Simulation summary

CaFe2O4-type SrY2O4; r2SCAN with HSE06 band edges; p-type doping limit above the VBM 0.78 eV; n-type doping limit (E_CBM − EF) 0.34 eV